Simulation summary

## Ti6CN2 (P42/mnm)
r²SCAN results
G: 131 GPa
Young's modulus: 326 GPa